{"formula": "ZrSiC2", "sg": "P63mc", "xc": "r2SCAN+rVV10", "electron effective mass [electron masses]": 0.25}